Crystal, Case, Method, Mean Bader charge of Zr [e], Mean Bader charge of O [e]
polar orthorhombic (Pca21) ZrO2, "lattice-matched to the polar phase's (111) plane under -3% biaxial strain, in its own preferred orientation by energy", r2SCAN+rVV10, 2.68, -1.34